Relaxed structures from a DFT study of a Ga vacancy near the interface of pseudomorphic Al0.5Ga0.5N on GaN(0001)

They can include metastable forms and reference structures, such as a clean host or a free molecule. Learned potentials proposed many of the starting structures, and made any amorphous part.

A periodic cell (Al80Ga239N320, charge +4, net moment 1 μB), relaxed in HSE06:
639
Lattice="12.7344 11.0283 0 -12.7344 11.0283 0 0 0 25.6158" pbc="T T T"
N -5.876 12.95 0.202
N -0.013 1.846 0.711
N -4.776 4.592 0.675
N -1.589 4.593 0.715
N 1.597 4.586 0.665
N 4.781 4.573 0.685
N -6.368 7.347 0.68
N -3.173 7.338 0.72
N 0.005 7.343 0.673
N 3.196 7.339 0.709
N 6.375 7.343 0.672
N -11.136 10.11 0.717
N -7.952 10.081 0.676
N -1.58 10.1 0.684
N 1.604 10.103 0.718
N 4.779 10.101 0.671
N 7.965 10.107 0.716
N 11.145 10.111 0.671
N -9.566 12.871 0.668
N -3.096 12.871 0.695
N 0.035 12.866 0.718
N 3.195 12.861 0.672
N 6.373 12.864 0.717
N 9.545 12.865 0.671
N -4.722 15.647 0.678
N -1.565 15.63 0.718
N 1.602 15.617 0.673
N 4.784 15.619 0.718
N -3.168 18.386 0.712
N 0.008 18.38 0.672
N 3.189 18.361 0.715
N -4.754 10.057 0.751
Ga -3.192 3.67 1.335
Ga -4.775 6.417 1.34
Ga 1.585 6.43 1.339
Ga 0.014 9.176 1.341
Ga 6.367 9.202 1.337
Ga -4.598 11.853 1.343
Ga 4.78 11.944 1.334
Ga 11.118 11.946 1.337
Ga 7.962 11.952 1.348
Ga 3.193 14.694 1.337
Ga 6.377 14.701 1.349
Ga -6.323 14.769 1.257
Ga 1.587 17.443 1.339
Ga -0.013 20.211 1.337
Ga -0.01 3.68 1.353
Ga 3.148 3.665 1.371
Ga -1.58 6.424 1.352
Ga 4.793 6.473 1.369
Ga -9.586 9.133 1.359
Ga -6.36 9.15 1.373
Ga -3.135 9.149 1.371
Ga 3.198 9.197 1.352
Ga 9.561 9.209 1.353
Ga -8.261 11.76 1.429
Ga -11.212 11.933 1.358
Ga -1.517 11.921 1.361
Ga 1.628 11.944 1.353
Ga -3.116 14.693 1.383
Ga 0.037 14.701 1.359
Ga 4.786 17.446 1.354
Ga -4.762 17.515 1.369
Ga -1.568 17.473 1.358
N -6.355 14.669 3.189
N -3.181 3.671 3.29
N 0.009 3.673 3.298
N 3.188 3.669 3.293
N -4.771 6.428 3.294
N -1.583 6.429 3.3
N 1.599 6.425 3.288
N 4.788 6.418 3.294
N -9.546 9.188 3.299
N -6.365 9.182 3.307
N -3.17 9.185 3.31
N 0.008 9.181 3.293
N 3.195 9.178 3.297
N 6.37 9.179 3.288
N 9.556 9.184 3.298
N -11.137 11.945 3.296
N -7.961 11.937 3.274
N -4.768 11.944 3.252
N -1.579 11.937 3.303
N 1.603 11.94 3.301
N 4.779 11.938 3.29
N 7.964 11.942 3.298
N 11.144 11.942 3.29
N -3.172 14.697 3.304
N 0.008 14.699 3.303
N 3.187 14.698 3.292
N 6.374 14.7 3.299
N -4.773 17.453 3.297
N -1.586 17.458 3.301
N 1.593 17.456 3.292
N 4.781 17.459 3.302
N 0.002 20.215 3.289
Ga -0.01 1.837 3.943
Ga -4.771 4.587 3.94
Ga -1.594 4.59 3.939
Ga 1.586 4.599 3.949
Ga 4.787 4.581 3.921
Ga -3.178 7.338 3.946
Ga 0.005 7.347 3.943
Ga 3.185 7.346 3.942
Ga -11.147 10.1 3.945
Ga -4.765 10.091 3.942
Ga 1.601 10.102 3.94
Ga 4.782 10.107 3.941
Ga 7.962 10.107 3.938
Ga 11.145 10.108 3.942
Ga -6.351 12.856 3.912
Ga -3.161 12.858 3.947
Ga 0.018 12.861 3.949
Ga 3.194 12.861 3.941
Ga 6.37 12.861 3.936
Ga 9.551 12.864 3.94
Ga -4.766 15.614 3.925
Ga 1.604 15.618 3.944
Ga 4.78 15.613 3.938
Ga -3.172 18.38 3.948
Ga 0.008 18.379 3.944
Ga 3.186 18.364 3.944
Ga -6.36 7.331 3.951
Ga 6.373 7.356 3.95
Ga -7.952 10.071 3.967
Ga -1.575 10.098 3.953
Ga -9.571 12.873 3.965
Ga -1.571 15.626 3.952
N 0.004 1.834 5.89
N -4.772 4.592 5.891
N -1.587 4.591 5.89
N 1.599 4.589 5.892
N 4.788 4.581 5.865
N -6.364 7.349 5.896
N -3.181 7.348 5.894
N 0.006 7.346 5.892
N 3.19 7.342 5.888
N 6.37 7.345 5.891
N -11.14 10.106 5.891
N -7.956 10.108 5.896
N -4.773 10.11 5.885
N -1.586 10.104 5.898
N 1.597 10.102 5.891
N 4.78 10.102 5.89
N 7.961 10.103 5.889
N 11.145 10.104 5.891
N -9.546 12.861 5.893
N -6.365 12.86 5.854
N -3.184 12.859 5.886
N 0.004 12.862 5.896
N 3.187 12.862 5.892
N 6.37 12.861 5.888
N 9.554 12.862 5.89
N -4.78 15.611 5.869
N -1.59 15.619 5.895
N 1.595 15.62 5.893
N 4.778 15.62 5.89
N -3.182 18.373 5.893
N 0.002 18.377 5.892
N 3.186 18.378 5.892
Ga -3.182 3.672 6.531
Ga 0.001 3.672 6.535
Ga 3.19 3.676 6.534
Ga -4.771 6.426 6.536
Ga -1.588 6.428 6.534
Ga 1.595 6.43 6.536
Ga 4.78 6.425 6.53
Ga -9.553 9.183 6.54
Ga -6.36 9.183 6.538
Ga -3.178 9.185 6.535
Ga 0.008 9.185 6.536
Ga 3.189 9.185 6.533
Ga 6.37 9.188 6.534
Ga 9.551 9.187 6.534
Ga -11.146 11.941 6.54
Ga -7.953 11.944 6.535
Ga -4.773 11.942 6.533
Ga -1.585 11.942 6.537
Ga 1.598 11.941 6.534
Ga 4.78 11.943 6.531
Ga 7.96 11.943 6.53
Ga 11.142 11.943 6.532
Ga -6.363 14.695 6.531
Ga -3.181 14.699 6.53
Ga 0.006 14.7 6.538
Ga 3.188 14.699 6.533
Ga 6.37 14.699 6.53
Ga -4.773 17.454 6.53
Ga -1.588 17.458 6.538
Ga 1.594 17.457 6.535
Ga 4.777 17.454 6.535
Ga -0.001 20.214 6.534
N -3.182 3.674 8.482
N 0.003 3.674 8.487
N 3.189 3.674 8.481
N -4.774 6.432 8.485
N -1.591 6.431 8.487
N 1.594 6.43 8.485
N 4.777 6.424 8.482
N -9.549 9.19 8.489
N -6.365 9.19 8.486
N -3.185 9.19 8.487
N 0.001 9.188 8.486
N 3.185 9.184 8.486
N 6.368 9.183 8.484
N 9.551 9.185 8.486
N -11.139 11.946 8.488
N -7.954 11.948 8.482
N -4.778 11.947 8.483
N -1.594 11.946 8.486
N 1.592 11.943 8.487
N 4.776 11.943 8.482
N 7.959 11.943 8.484
N 11.144 11.944 8.482
N -6.366 14.698 8.481
N -3.186 14.701 8.48
N -0.001 14.702 8.49
N 3.184 14.702 8.484
N 6.368 14.702 8.485
N -4.775 17.453 8.481
N -1.592 17.458 8.489
N 1.593 17.46 8.485
N 4.776 17.46 8.487
N 0.001 20.216 8.484
Ga -0.002 1.835 9.124
Ga -4.774 4.593 9.12
Ga -1.593 4.593 9.123
Ga 1.594 4.593 9.123
Ga 4.777 4.59 9.129
Ga -6.365 7.349 9.122
Ga -3.184 7.349 9.125
Ga 3.185 7.347 9.125
Ga 6.369 7.348 9.122
Ga 0.001 7.35 9.123
Ga -11.144 10.106 9.126
Ga -7.957 10.108 9.125
Ga -4.775 10.108 9.128
Ga -1.59 10.107 9.123
Ga 1.592 10.105 9.124
Ga 4.777 10.107 9.12
Ga 7.958 10.106 9.123
Ga 11.143 10.107 9.12
Ga -9.548 12.865 9.125
Ga -6.367 12.863 9.132
Ga -3.183 12.865 9.125
Ga 0 12.862 9.125
Ga 3.186 12.864 9.12
Ga 6.366 12.863 9.121
Ga 9.551 12.865 9.119
Ga -4.774 15.619 9.125
Ga -1.593 15.619 9.126
Ga 1.594 15.621 9.122
Ga 4.775 15.619 9.123
Ga -3.186 18.376 9.125
Ga 0.002 18.378 9.122
Ga 3.183 18.376 9.126
N -0.004 1.836 11.08
N -4.775 4.597 11.074
N -1.596 4.594 11.08
N 1.595 4.594 11.078
N 4.775 4.591 11.087
N 3.183 7.348 11.083
N 6.368 7.348 11.079
N -6.366 7.355 11.076
N -3.188 7.352 11.081
N 0.001 7.353 11.076
N -11.146 10.107 11.082
N -7.958 10.113 11.079
N -4.78 10.111 11.085
N -1.592 10.111 11.076
N 1.588 10.106 11.081
N 4.776 10.109 11.074
N 7.955 10.106 11.079
N 11.143 10.109 11.074
N -9.547 12.868 11.081
N -6.371 12.866 11.089
N -3.186 12.868 11.082
N -0.005 12.863 11.082
N 3.184 12.866 11.074
N 6.363 12.864 11.078
N 9.551 12.867 11.072
N -4.777 15.621 11.081
N -1.599 15.619 11.084
N 1.592 15.624 11.076
N 4.771 15.622 11.08
N -3.191 18.375 11.083
N 0 18.38 11.075
N 3.18 18.379 11.081
Ga -3.189 3.675 11.715
Ga -0.002 3.677 11.705
Ga 3.181 3.675 11.724
Ga -4.779 6.431 11.718
Ga -1.593 6.435 11.707
Ga 1.587 6.432 11.716
Ga 4.776 6.432 11.713
Ga -9.551 9.19 11.707
Ga -6.371 9.188 11.719
Ga -3.183 9.191 11.709
Ga -0.004 9.189 11.719
Ga 3.184 9.191 11.705
Ga 6.363 9.189 11.716
Ga 9.55 9.191 11.704
Ga -11.144 11.948 11.706
Ga -7.961 11.946 11.726
Ga -4.776 11.948 11.717
Ga -1.595 11.945 11.72
Ga 1.593 11.948 11.706
Ga 4.772 11.946 11.715
Ga 7.958 11.948 11.704
Ga 11.137 11.945 11.715
Ga -6.366 14.705 11.72
Ga -3.189 14.703 11.727
Ga 0.001 14.704 11.707
Ga 3.181 14.702 11.716
Ga 6.367 14.705 11.705
Ga -4.779 17.457 11.725
Ga -1.591 17.461 11.706
Ga 1.588 17.459 11.717
Ga 4.776 17.461 11.707
Ga -0.005 20.216 11.716
N -3.218 3.661 13.683
N 0.026 3.696 13.66
N 3.154 3.663 13.698
N -4.808 6.419 13.686
N 1.556 6.419 13.685
N 4.802 6.447 13.675
N -1.566 6.454 13.662
N -9.523 9.21 13.663
N -6.4 9.174 13.688
N -3.157 9.211 13.665
N -0.036 9.176 13.688
N 3.21 9.21 13.661
N 6.334 9.173 13.684
N 9.578 9.209 13.66
N -7.988 11.933 13.701
N -1.627 11.932 13.689
N 4.742 11.931 13.683
N 11.108 11.931 13.682
N -11.116 11.967 13.661
N -4.752 11.969 13.679
N 1.618 11.967 13.662
N 7.986 11.966 13.658
N -6.34 14.723 13.684
N -3.221 14.69 13.702
N 0.027 14.722 13.663
N 3.151 14.688 13.684
N 6.395 14.724 13.659
N -4.809 17.439 13.7
N 1.559 17.445 13.684
N -1.563 17.48 13.662
N 4.804 17.481 13.662
N -0.033 20.202 13.684
Ga -0.005 1.842 14.27
Al -4.781 4.597 14.261
Ga -1.597 4.6 14.272
Al 1.581 4.6 14.258
Ga 4.777 4.597 14.292
Al -6.371 7.352 14.264
Ga -3.186 7.356 14.278
Al -0.008 7.356 14.262
Ga 3.178 7.359 14.271
Al 6.363 7.357 14.262
Ga -11.145 10.11 14.271
Al -7.963 10.104 14.263
Ga -4.776 10.108 14.278
Al -1.598 10.111 14.267
Ga 1.589 10.114 14.274
Al 4.771 10.112 14.259
Ga 7.958 10.114 14.271
Al 11.138 10.111 14.259
Al -9.56 12.865 14.261
Ga -6.368 12.873 14.296
Al -3.185 12.866 14.268
Ga 0 12.868 14.276
Al 3.18 12.868 14.26
Ga 6.366 12.87 14.272
Al 9.545 12.869 14.259
Al -4.782 15.622 14.286
Ga -1.588 15.628 14.274
Al 1.59 15.624 14.26
Ga 4.776 15.626 14.273
Ga -3.18 18.386 14.272
Al -0.002 18.381 14.26
Ga 3.184 18.381 14.273
N 0.02 1.86 16.233
N -4.813 4.582 16.16
N -1.573 4.619 16.234
N 1.546 4.584 16.159
N -6.403 7.339 16.166
N -0.041 7.34 16.163
N 6.331 7.342 16.163
N -3.162 7.376 16.242
N 3.203 7.376 16.235
N -11.119 10.127 16.234
N -7.995 10.087 16.166
N -4.752 10.128 16.243
N -1.632 10.095 16.171
N 1.613 10.131 16.237
N 4.738 10.095 16.16
N 7.984 10.131 16.234
N 11.107 10.095 16.158
N -9.595 12.848 16.163
N -3.217 12.849 16.17
N 0.023 12.885 16.241
N 3.147 12.851 16.16
N 6.391 12.887 16.233
N 9.512 12.853 16.157
N -4.82 15.602 16.211
N -1.564 15.644 16.24
N 1.558 15.607 16.16
N 4.801 15.644 16.235
N -3.155 18.402 16.236
N -0.035 18.364 16.16
N 3.209 18.397 16.235
N 4.805 4.611 16.282
N -6.345 12.894 16.287
Ga -3.202 3.675 16.794
Al -0.012 3.683 16.787
Ga 3.147 3.67 16.776
Ga -4.789 6.43 16.8
Al -1.596 6.442 16.794
Ga 1.571 6.437 16.792
Al 4.772 6.459 16.78
Al -9.556 9.188 16.79
Ga -6.377 9.184 16.803
Al -3.185 9.196 16.803
Ga -0.014 9.191 16.798
Al 3.182 9.204 16.789
Ga 6.354 9.2 16.793
Al 9.553 9.203 16.788
Al -11.156 11.948 16.787
Ga -7.991 11.931 16.781
Al -4.762 11.943 16.791
Ga -1.6 11.943 16.805
Ga 4.763 11.95 16.794
Ga 11.123 11.947 16.791
Al 1.595 11.955 16.792
Al 7.958 11.957 16.79
Al -6.369 14.711 16.843
Ga -3.177 14.695 16.794
Al 0.009 14.71 16.791
Ga 3.175 14.702 16.794
Al 6.368 14.711 16.791
Ga -4.784 17.48 16.786
Al -1.586 17.47 16.791
Ga 1.581 17.457 16.794
Al 4.777 17.466 16.794
Ga -0.015 20.215 16.792
N 0.013 3.701 18.688
N 3.113 3.659 18.749
N -1.569 6.462 18.695
N 4.796 6.486 18.685
N -9.53 9.205 18.69
N -3.161 9.219 18.712
N 3.209 9.224 18.691
N 9.581 9.221 18.689
N -11.128 11.967 18.687
N -4.732 11.96 18.7
N 1.621 11.974 18.692
N 7.986 11.973 18.688
N 0.039 14.726 18.693
N 6.397 14.73 18.69
N -1.559 17.486 18.693
N 4.808 17.487 18.694
N -3.226 3.664 18.759
N -4.812 6.422 18.767
N 1.55 6.425 18.761
N -6.397 9.182 18.778
N -0.04 9.181 18.765
N 6.331 9.181 18.76
N -8.022 11.914 18.757
N -1.631 11.936 18.779
N 4.74 11.936 18.759
N 11.1 11.935 18.757
N -3.196 14.683 18.769
N 3.153 14.69 18.759
N 1.556 17.444 18.759
N -4.804 17.469 18.758
N -0.039 20.204 18.759
N -6.345 14.728 18.868
Ga 4.674 4.662 19.249
Ga -0.012 1.848 19.314
Al -4.789 4.597 19.323
Ga -1.605 4.608 19.319
Al 1.546 4.605 19.313
Al -6.376 7.35 19.328
Ga -3.185 7.361 19.33
Al -0.02 7.36 19.322
Ga 3.166 7.386 19.317
Al 6.36 7.371 19.315
Ga -11.146 10.113 19.317
Al -7.983 10.083 19.317
Al -1.602 10.11 19.331
Ga 1.591 10.126 19.32
Al 4.765 10.119 19.319
Ga 7.962 10.127 19.317
Al 11.134 10.116 19.317
Ga -6.375 12.766 19.256
Al -9.589 12.861 19.304
Al -3.188 12.863 19.342
Ga 0.011 12.875 19.321
Al 3.178 12.87 19.32
Ga 6.37 12.879 19.32
Al 9.535 12.871 19.319
Ga -1.558 15.638 19.318
Al 1.594 15.623 19.319
Ga 4.783 15.631 19.321
Al -4.702 15.673 19.277
Ga -3.162 18.41 19.316
Al -0.002 18.384 19.319
Ga 3.186 18.379 19.32
Ga -4.767 10.111 19.352
N -4.817 4.586 21.22
N 1.536 4.585 21.215
N -6.405 7.347 21.229
N -0.045 7.342 21.221
N 6.33 7.332 21.22
N -8.004 10.087 21.216
N -1.638 10.099 21.232
N 4.738 10.092 21.218
N 11.104 10.096 21.215
N 3.147 12.85 21.218
N -9.61 12.857 21.204
N 9.506 12.853 21.216
Al -6.388 14.715 21.151
N -4.786 15.621 21.209
N 1.561 15.606 21.216
N -0.033 18.366 21.218
N 0.015 1.865 21.283
N -1.578 4.627 21.287
N 4.767 4.628 21.269
N -3.167 7.395 21.302
N 3.206 7.376 21.289
N -11.119 10.132 21.288
N 1.615 10.132 21.289
N 7.984 10.131 21.286
N -6.373 12.877 21.281
N -3.248 12.855 21.266
N 0.024 12.887 21.292
N 6.393 12.89 21.286
N -1.554 15.648 21.292
N 4.806 15.647 21.288
N -3.153 18.405 21.29
N 3.211 18.399 21.289
N -4.764 10.184 21.356
Ga -3.207 3.676 21.849
Al -0.025 3.686 21.841
Ga 3.135 3.671 21.809
Ga 1.565 6.441 21.84
Al 4.772 6.455 21.824
Al -9.562 9.186 21.847
Al 3.184 9.208 21.844
Ga 6.354 9.202 21.847
Al 9.553 9.21 21.843
Ga -8.006 11.939 21.802
Ga -1.594 11.942 21.849
Ga 11.116 11.949 21.843
Al -11.168 11.95 21.841
Al 1.6 11.954 21.85
Ga 4.765 11.95 21.849
Ga -3.168 14.711 21.834
Al 0.022 14.709 21.846
Ga 3.181 14.701 21.849
Ga -4.783 17.481 21.827
Al -1.578 17.476 21.845
Ga 1.583 17.455 21.846
Ga -0.018 20.218 21.846
Ga -4.79 6.431 21.856
Al -1.601 6.449 21.853
Ga -6.389 9.188 21.857
Al -3.189 9.213 21.87
Ga -0.013 9.192 21.853
Al -4.818 12.008 21.889
Al 7.956 11.959 21.851
Al 6.369 14.712 21.853
Al 4.778 17.465 21.853
N 0.002 3.699 23.743
N 4.815 6.455 23.737
N 3.219 9.223 23.745
N 9.585 9.23 23.744
N -8.248 11.789 23.735
N -11.148 11.97 23.747
N 1.636 11.967 23.749
N 7.987 11.968 23.749
N 0.067 14.717 23.747
N -3.228 3.66 23.812
N 3.1 3.656 23.793
N -4.81 6.42 23.82
N 1.553 6.418 23.812
N -1.566 6.466 23.753
N -9.537 9.191 23.752
N -6.404 9.177 23.831
N -3.169 9.249 23.773
N -0.037 9.177 23.817
N 6.334 9.161 23.812
N -1.618 11.928 23.816
N 4.746 11.925 23.811
N 11.091 11.932 23.808
N -3.154 14.696 23.811
N 3.162 14.682 23.812
N 6.403 14.726 23.752
N -4.799 17.45 23.801
N 1.555 17.435 23.812
N -1.549 17.491 23.751
N 4.811 17.483 23.754
N -0.041 20.203 23.812
N -4.838 12.102 23.938
Ga -0.039 1.847 24.373
Al -4.785 4.593 24.392
Ga -1.618 4.608 24.38
Al 1.502 4.609 24.387
Al -6.372 7.331 24.398
Ga -3.185 7.356 24.387
Al -0.018 7.36 24.392
Ga 3.143 7.412 24.381
Al 6.373 7.364 24.399
Al -7.984 10.028 24.399
Ga -11.153 10.107 24.375
Ga -4.791 10.06 24.448
Al -1.589 10.107 24.404
Ga 1.593 10.123 24.384
Al 4.778 10.116 24.389
Ga 7.959 10.127 24.381
Al 11.14 10.123 24.388
Al -9.644 12.878 24.396
Al -3.065 12.914 24.443
Ga 0.041 12.867 24.387
Al 3.194 12.864 24.39
Ga 6.371 12.874 24.381
Al 9.532 12.869 24.388
Al 1.618 15.618 24.391
Ga 4.788 15.621 24.383
Ga -1.479 15.655 24.39
Ga -3.129 18.449 24.384
Al 0.013 18.389 24.39
Ga 3.184 18.356 24.377
Ga 4.427 4.784 24.47
Al -4.401 15.82 24.51
N -5.693 13.015 24.578
